{"compound": "SnMo2Se5", "space_group": "P63mc", "method": "r2SCAN+rVV10", "density [g/cm³]": 6.22, "energy above competing phases [meV/atom]": 130, "cohesive energy [eV/atom]": 4.18}
{"compound": "Mo2Fe3Si", "space_group": "No. 212", "method": "r2SCAN", "density [g/cm³]": 8.40, "energy above competing phases [meV/atom]": 30, "cohesive energy [eV/atom]": 5.16, "states at Fermi level [per eV per atom]": 0.42}
{"compound": "ErCoGe", "space_group": "No. 129", "method": "r2SCAN", "density [g/cm³]": 9.19, "energy above competing phases [meV/atom]": -3, "states at Fermi level [per eV per atom]": 0.33}
{"compound": "A15 V3Pt", "space_group": "Pm-3n", "method": "r2SCAN", "density [g/cm³]": 10.48, "energy above competing phases [meV/atom]": -22, "cohesive energy [eV/atom]": 5.42, "states at Fermi level [per eV per atom]": 1.03}
{"compound": "Ga2IrO6", "space_group": "No. 5", "method": "r2SCAN", "density [g/cm³]": 7.74, "energy above competing phases [meV/atom]": 99, "cohesive energy [eV/atom]": 4.70}
{"compound": "Bi2ZnZrO6", "space_group": "No. 14", "method": "r2SCAN+rVV10", "density [g/cm³]": 8.21, "energy above competing phases [meV/atom]": 69, "cohesive energy [eV/atom]": 5.06}
{"compound": "ordered Sb2Se2.5S0.5", "space_group": "No. 11", "method": "r2SCAN+rVV10", "density [g/cm³]": 5.60, "energy above competing phases [meV/atom]": 3, "cohesive energy [eV/atom]": 3.07}
{"compound": "ZnGa2TiO6", "space_group": "No. 12", "system": "non-spin-polarized", "method": "r2SCAN", "density [g/cm³]": 5.40, "cohesive energy [eV/atom]": 5.22}
{"compound": "PtSn3O5", "space_group": "P21/c", "method": "r2SCAN+rVV10", "density [g/cm³]": 8.77, "energy above competing phases [meV/atom]": 56, "cohesive energy [eV/atom]": 5.07, "states at Fermi level [per eV per atom]": 0.10}
{"compound": "Sc3AsSe6", "space_group": "No. 22", "method": "r2SCAN+rVV10", "density [g/cm³]": 4.67, "cohesive energy [eV/atom]": 4.69}
{"compound": "chalcopyrite AgGaS2", "space_group": "I-42d", "method": "r2SCAN", "density [g/cm³]": 4.66, "energy above competing phases [meV/atom]": -71, "cohesive energy [eV/atom]": 3.54, "experiment": "density 4.7 g/cm³ (chalcopyrite, 298 K)"}
{"compound": "Ga2AlSbTe6", "space_group": "P1", "method": "r2SCAN+rVV10", "density [g/cm³]": 5.39, "energy above competing phases [meV/atom]": 22, "cohesive energy [eV/atom]": 3.10}
{"compound": "Y2TiAl", "space_group": "No. 71", "method": "r2SCAN", "density [g/cm³]": 4.11, "energy above competing phases [meV/atom]": 76, "cohesive energy [eV/atom]": 4.32, "states at Fermi level [per eV per atom]": 0.91}
{"compound": "MgTaO3", "space_group": "No. 60", "system": "non-spin-polarized", "method": "r2SCAN", "density [g/cm³]": 7.65, "cohesive energy [eV/atom]": 6.56}
{"compound": "Pt2SnVSe6", "space_group": "No. 193", "method": "r2SCAN+rVV10", "density [g/cm³]": 7.09, "energy above competing phases [meV/atom]": 195, "cohesive energy [eV/atom]": 4.12, "states at Fermi level [per eV per atom]": 0.41}
{"compound": "NiGaSbS4", "space_group": "No. 111", "method": "r2SCAN+rVV10", "density [g/cm³]": 3.82, "energy above competing phases [meV/atom]": 349, "cohesive energy [eV/atom]": 3.50, "states at Fermi level [per eV per atom]": 0.33}
{"compound": "Ba3La2V5O15", "space_group": "No. 123", "method": "r2SCAN", "density [g/cm³]": 6.50, "energy above competing phases [meV/atom]": 16, "cohesive energy [eV/atom]": 6.32, "states at Fermi level [per eV per atom]": 0.28}
{"compound": "Cr2NbN2", "space_group": "P-3", "system": "no spin", "method": "r2SCAN+rVV10", "density [g/cm³]": 6.92, "cohesive energy [eV/atom]": 5.30, "states at Fermi level [per eV per atom]": 0.831}
{"compound": "TiGe3N5", "space_group": "P63/mmc", "method": "r2SCAN", "density [g/cm³]": 5.51, "energy above competing phases [meV/atom]": 283, "cohesive energy [eV/atom]": 4.76, "states at Fermi level [per eV per atom]": 0.27}
{"compound": "MgFe4O5", "space_group": "C2/m", "method": "r2SCAN+U", "density [g/cm³]": 5.40, "energy above competing phases [meV/atom]": 25}
{"compound": "CaTiRhAgBi3", "space_group": "No. 25", "method": "r2SCAN", "density [g/cm³]": 8.89, "energy above competing phases [meV/atom]": 135, "cohesive energy [eV/atom]": 3.54, "states at Fermi level [per eV per atom]": 0.38}
{"compound": "PtWSe3", "space_group": "R-3m", "method": "r2SCAN+rVV10", "density [g/cm³]": 9.44, "energy above competing phases [meV/atom]": 143, "cohesive energy [eV/atom]": 4.90, "states at Fermi level [per eV per atom]": 0.46}
{"compound": "Ti7Mn8Sn5", "space_group": "No. 119", "method": "r2SCAN", "density [g/cm³]": 6.82, "energy above competing phases [meV/atom]": -2, "cohesive energy [eV/atom]": 4.00, "states at Fermi level [per eV per atom]": 0.40}
{"compound": "MgSi2Se5", "space_group": "No. 20", "method": "r2SCAN+rVV10", "density [g/cm³]": 3.93, "cohesive energy [eV/atom]": 3.80}
{"compound": "ScMn3Si", "space_group": "C2/m", "method": "r2SCAN", "density [g/cm³]": 5.28, "energy above competing phases [meV/atom]": 127, "cohesive energy [eV/atom]": 3.96, "states at Fermi level [per eV per atom]": 0.65}
{"compound": "YIF8", "space_group": "P21", "method": "r2SCAN+rVV10", "density [g/cm³]": 4.01, "energy above competing phases [meV/atom]": 75, "cohesive energy [eV/atom]": 4.07}
{"compound": "BaLaSn2N3", "space_group": "P1", "method": "r2SCAN", "density [g/cm³]": 5.23, "energy above competing phases [meV/atom]": 66, "cohesive energy [eV/atom]": 4.52, "states at Fermi level [per eV per atom]": 0.16}
{"compound": "Cu3SbS4", "space_group": "No. 31", "method": "r2SCAN+rVV10", "density [g/cm³]": 4.79, "cohesive energy [eV/atom]": 3.74, "states at Fermi level [per eV per atom]": 0.035, "experiment": "Cu3SbS4 (famatinite, I-42m): density 4.687 g/cm³ (298 K, mineral, pycnometric)"}
{"compound": "Ag23Cd15Zn6S9", "space_group": "P-4m2", "method": "r2SCAN+rVV10", "density [g/cm³]": 7.88, "energy above competing phases [meV/atom]": 37, "cohesive energy [eV/atom]": 2.78, "states at Fermi level [per eV per atom]": 0.18}
{"compound": "Ag2HfO3", "space_group": "No. 146", "method": "r2SCAN", "density [g/cm³]": 8.42, "energy above competing phases [meV/atom]": 41, "cohesive energy [eV/atom]": 5.37}
{"compound": "ScMg2Si2", "space_group": "No. 12", "method": "r2SCAN", "density [g/cm³]": 2.40, "energy above competing phases [meV/atom]": 237, "cohesive energy [eV/atom]": 3.59, "states at Fermi level [per eV per atom]": 0.20}
{"compound": "Ca3TbAlTi3O12", "space_group": "No. 7", "method": "HSE06", "density [g/cm³]": 4.91, "energy above competing phases [meV/atom]": 6}